1. a-In–Ga–Zn–O with cation ratio In:Ga:Zn = 4:2:3, O atom (neighbours In at 2.09 Å (which has 6 O), In at 2.10 Å (5 O), In at 2.22 Å (5 O); 2.62 Å from the defect) at an O vacancy holding one H (charge -1; as H on metal; the missing O was bonded to 3 In and 1 Zn; nearest metals In at 2.0 Å, In at 2.0 Å, Zn at 2.3 Å, In at 2.7 Å and Zn at 3.2 Å): r2SCAN ΔSCF (remark: not checked against measurements; a learned potential made the glass; it may ionize in a larger cell; metals trap two of the electrons, and in HSE06 such forms are almost never as stable as charge +1; without the cell's charged background, about 0.2 eV higher per unit of positive charge) ΔEB(O 1s) with respect to the pristine-film O average -1.25 eV
2. alpha-alumina (R-3c), La replacing Al neighboring C replacing Al, charge +1, atom: O with 1 C at 1.29 Å, 1 Al at 2.02 Å and 1 La at 2.58 Å, 1.3 Å from the defect: r2SCAN ΔSCF (remark: such values missed their lab check) O 1s core-level shift relative to the perfect crystal 2.83 eV, initial-state contribution to the O 1s core-level shift relative to the perfect crystal 2.91 eV, final-state contribution to the O 1s core-level shift relative to the perfect crystal -0.08 eV
3. a-Al2O3 on bixbyite-type In2O3(001), O atom (bonded to 2 Al at 1.70 to 1.72 Å with an angle of 132°; 2.9 Å from the defect's centre; 4.7 Å into the amorphous Al2O3 from the interface) at an O vacancy (charge +2; 1.9 Å into the amorphous Al2O3 from the interface) in a stack: HSE06 ΔSCF (remark: atoms' shifts narrowly missed their lab check; one small model of the interface; includes a wider rearrangement of the stack) O 1s core-level shift relative to the same atom in the defect-free structure -1.37 eV
4. amorphous In-Ga-Zn oxide (In:Ga:Zn = 2:1:3), O atom (neighbours Ga at 1.87 Å (which has 4 O), Zn at 2.03 Å (4 O), In at 2.06 Å (3 O), Zn at 2.17 Å (4 O); 3.27 Å from the defect) at an O vacancy (charge +2; the missing O was bonded to 2 In and 2 Zn; nearest metals In at 2.4 Å, In at 2.4 Å, Zn at 2.6 Å, Zn at 3.4 Å and Zn at 3.5 Å): r2SCAN ΔSCF (remark: not checked against measurements; a learned potential made the glass; without the cell's charged background, about 0.2 eV higher per unit of positive charge) ΔEB(O 1s) with respect to the pristine-film O average 1.16 eV
5. a-HfO2/a-InGa3Zn2O8 stack, O atom (bonded to 1 H at 0.96 Å, 1 Zn at 1.99 Å, 1 In at 2.17 Å and 1 Hf at 2.36 Å; bonded to the added H; 0.1 Å into the amorphous InGa3Zn2O8 from the interface) at a Ga vacancy with added 2 H (charge +2; spin moment 1 μB; 2.3 Å into the amorphous InGa3Zn2O8 from the interface) in a stack: r2SCAN ΔSCF on HSE06 geometries (remark: atoms' shifts narrowly missed their lab check; one small model of the interface; the mean of any spin-split line; includes a wider rearrangement of the stack; an unsure alignment; atoms move off their sites; the passivant doesn't stay bonded at the defect) O 1s core-level shift relative to the same atom in the defect-free structure 2.36 eV
6. HfO2/SiO2 bilayer on (001) silicon, O atom (bonded to 2 Si at 1.64 to 1.68 Å with an angle of 140°; 5.8 Å from the defect's centre; 0.1 Å into the Si from the Si/SiO2 interface at the channel's upper face) at interstitial H (charge -1; 1.4 Å into the amorphous SiO2 from the Si/SiO2 interface at the channel's upper face) in a stack: PBEsol ΔSCF on HSE06 geometries (remark: atoms' shifts narrowly missed their lab check; one small model of the interface) O 1s core-level shift relative to the same atom in the defect-free structure -0.30 eV, contribution of initial-state effects to the oxygen 1s XPS shift compared with the same atom without the defect -0.28 eV, final-state (screening) contribution to the O 1s binding energy shift relative to the same atom in the defect-free structure -0.02 eV
7. overlayer of Al2O3 on (001)-oriented InP terminated by indium atoms, O atom (bonded to 2 Al at 1.80 to 1.81 Å and 1 In at 2.25 Å; 2.3 Å from the defect's centre; 1.1 Å into the amorphous Al2O3 from the interface) at an In dangling bond (backed by two P and one O) (charge +1; 0.6 Å into the InP from the interface) in a stack: HSE06 ΔSCF (remark: atoms' shifts narrowly missed their lab check; one small model of the interface; the defect has rebonded away from its first site) O 1s BE shift (reference: mean peak position inside the amorphous Al2O3, defect absent) -0.12 eV
8. hydroxylated hexagonal La2O3(0001) (10.0 OH/nm²), surface O atom (bonded to H and 3 La; donating an H bond to O; 0.8 Å below the adsorbate-free surface's top heavy atom) beside reacted HCOOH (split into CHO2 (on La) and H (on O)), areal coverage of 0.83 per square nanometer: r2SCAN ΔSCF on r2SCAN+rVV10 geometries (remark: its lab check passed, but had no case like this; one of several forms of this termination; the surface is metastable, as it has a lower form; the substrate's O line converged slowly; other products may be lower; a little less sure, as it converged slowly) O 1s core-level shift with respect to the substrate line 1.75 eV, core-hole screening contribution to the O 1s BE shift relative to the substrate signal 1.09 eV